DFT results

When ZrAu in P4/mmm is calculated with LDA (VWN), the density of states N(E) averaged over approximately EF ± 0.4 eV is 0.993 states/eV per atom.

When Cd substituting for Ga in Mg5GaSn in P4/mmm (1 in 8) is calculated with SG4 (remark: doubtful), the density of states N(E) averaged over approximately EF ± 0.4 eV is 0.293 states/eV per atom.

We ran DFT-LDA on a nickel atom occupying a silicon lattice site (Ni_Si) in Al3Fe2Si in Fd-3m (1 out of 4) and found that its density of states N(E) averaged over approximately EF ± 0.4 eV is 0.678 states/eV per atom.

When a gold atom occupying a rhodium lattice site (Au_Rh) (8-fold site) in Zn4NiRh3 in P4/mmm (1 out of 12) is calculated with r2SCAN meta-GGA (remark: doubtful), the density of states N(E) averaged over approximately EF ± 0.4 eV is 0.474 states/eV per atom.

When a neutral scandium vacancy defect (Vac_Sc) (site 2 of 3) in Sc5As4Se in Immm (30-atom host supercell) is calculated with DFT-LDA, the density of states N(E) averaged over approximately EF ± 0.4 eV is 0.199 states/eV per atom.

When GaHgZnV in Pmmm is calculated with DFT-LDA, the density of states N(E) averaged over approximately EF ± 0.4 eV is 0.676 states/eV per atom.

When a neutral barium vacancy defect (Vac_Ba) in PdCa3Ba in Pm-3m (40-atom host supercell) is calculated with HSE06 hybrid DFT, the density of states N(E) averaged over approximately EF ± 0.4 eV is 0.742 states/eV per atom.

When a tin atom occupying a silicon lattice site (Sn_Si) in Mo2LaSi2C in P4/mmm (1 out of 8) is calculated with r2SCAN meta-GGA, the density of states N(E) averaged over approximately EF ± 0.4 eV is 0.483 states/eV per atom.

When Al5Co2Rh2Ru in P2/m is calculated with v2-sregTM, the density of states N(E) averaged over approximately EF ± 0.4 eV is 0.257 states/eV per atom.

We ran DFT-LDA on a neutral nitrogen vacancy defect (Vac_N) (next to 5 Ti and 1 Zr) in Ti3ZrN2 in Amm2 (24-atom host supercell) and found that its density of states N(E) averaged over approximately EF ± 0.4 eV is 0.670 states/eV per atom.

When neutral antisite gallium on the aluminum sublattice (Ga_Al) in Al2GaRu3 in Cmmm (24-atom host supercell) is calculated with v2-sregTM, the density of states N(E) averaged over approximately EF ± 0.4 eV is 0.762 states/eV per atom.

We ran DFT-LDA on a neutral gold vacancy defect (Vac_Au) in Ag2Au in I4/mmm (27-atom host supercell) and found that its density of states N(E) averaged over approximately EF ± 0.4 eV is 0.258 states/eV per atom.

When a neutral tungsten vacancy defect (Vac_W) in WHfSi in Pnma (24-atom host supercell) is calculated with vdW-DF3-opt2, the density of states N(E) averaged over approximately EF ± 0.4 eV is 0.385 states/eV per atom.

We ran r2SCAN+rVV10 on Re substituting for Mo in TaWMo2Co12 in P-6m2 (1 in 6) and found that its density of states N(E) averaged over approximately EF ± 0.4 eV is 0.658 states/eV per atom, its spin polarization near the Fermi level is -4.60 %, its net spin magnetization integrated over the cell is 20.41 Bohr magnetons and its maximum spin magnetic moment on a single atom is 0.838 Bohr magnetons.

We ran TM on Zr3S4Te2 in P3m1 and found that its density of states N(E) averaged over approximately EF ± 0.4 eV is 0.270 states/eV per atom.

We ran HSE06 hybrid DFT on neutral antisite indium on the platinum sublattice (In_Pt) (site 2 of 3) in InPt4La2Si3 in P-4m2 (30-atom host supercell) and found that its density of states N(E) averaged over approximately EF ± 0.4 eV is 0.379 states/eV per atom.

We ran r2SCAN meta-GGA on InB4Sb5 in Cm and found that its density of states N(E) averaged over approximately EF ± 0.4 eV is 0.088 states/eV per atom.

When LiFeSnPbO6 in R3 is calculated with r2SCAN meta-GGA (remark: doubtful: the run may have ended in a false, metastable or unconverged electronic or spin state), the density of states N(E) averaged over approximately EF ± 0.4 eV is 0.229 states/eV per atom, the spin polarization near the Fermi level is -44.43 % and the maximum spin magnetic moment on a single atom is 1.537 Bohr magnetons.

We ran optB88-vdW on Mn substituting for Fe in BaFe2Al9 in P6/mmm (25% Mn) and found that its density of states N(E) averaged over approximately EF ± 0.4 eV is 0.590 states/eV per atom, its spin polarization near the Fermi level is -12.27 %, its net spin magnetization integrated over the cell is 1.644 Bohr magnetons and its maximum spin magnetic moment on a single atom is 1.015 Bohr magnetons.

When a zirconium atom occupying a scandium lattice site (Zr_Sc) in CoSc2Mg in P4/mmm (1 out of 16) is calculated with DFT (PBEsol), the density of states N(E) averaged over approximately EF ± 0.4 eV is 0.807 states/eV per atom, the spin polarization near the Fermi level is -0.85 %, the net spin magnetization integrated over the cell is 4.3 Bohr magnetons and the maximum spin magnetic moment on a single atom is 0.632 Bohr magnetons.

When an arsenic atom occupying a tin lattice site (As_Sn) in Sn2Ir in Fm-3m (1 out of 16) is calculated with SOGGA, the density of states N(E) averaged over approximately EF ± 0.4 eV is 0.429 states/eV per atom.

We ran HSE06 hybrid DFT on Be3CuS4 in P-43m and found that its density of states N(E) averaged over approximately EF ± 0.4 eV is 0.469 states/eV per atom.

When Si substituting for C in Mn4AlC2As in P-6m2 (1 in 8) is calculated with DFT (PBEsol), the density of states N(E) averaged over approximately EF ± 0.4 eV is 0.629 states/eV per atom, the spin polarization near the Fermi level is -12.44 %, the net spin magnetization integrated over the cell is 23.49 Bohr magnetons and the maximum spin magnetic moment on a single atom is 1.804 Bohr magnetons.

We ran r2SCAN+SOC on a neutral molybdenum interstitial (Mo_i) in Mo3WC2 in P2 (24-atom host supercell) and found that its density of states N(E) averaged over approximately EF ± 0.4 eV is 0.499 states/eV per atom.